Calculated properties

- TaN (space group I41md), +2% biaxial strain in the (001) plane, other dimensions held: GLLB-SC electron effective mass m* 0.58 m_e
- ScAlO$_{3}$ (scandium orthoaluminate) (space group R32, No. 155): PBEsol electron effective mass m* 1.80 m_e
- Pb$_{2}$GeS$_{2}$Se (space group P3m1, No. 156): revPBE electron effective mass m* 0.22 m_e
- CsCNS (space group Pnma), +0.5% biaxial strain in the (001) plane: r2SCAN electron effective mass m* 0.86 m_e
- InAl$_{2}$Sb$_{2}$As (space group P3m1, No. 156), under 6 GPa pressure: PBEsol electron effective mass m* 0.08 m_e
- SnSi$_{5}$C$_{6}$ (space group Cm, No. 8): r2SCAN electron effective mass m* 0.37 m_e
- Cd$_{3}$MgS$_{2}$Se$_{2}$ (space group Cmm2, No. 35): PBEsol electron effective mass m* 0.13 m_e
- LaYSc$_{2}$O$_{6}$ (space group Cm, No. 8), +0.75% uniaxial deformation along [100]: LDA electron effective mass m* 1.35 m_e
- 3C-SiC (space group F-43m): RPBE electron effective mass m* 0.30 m_e [measured: electron mass = 0.31 m_e (zincblende)]
- cubic perovskite lead zirconium oxide: GLLB-SC electron effective mass m* 0.34 m_e
- WMoS$_{4}$ (space group P$\bar{6}$m2, No. 187), +1.2% isotropic strain within the (0001) plane: vdW-DF electron effective mass m* 0.70 m_e
- tetragonal hafnium dioxide, under 8 GPa pressure: LDA electron effective mass m* 0.81 m_e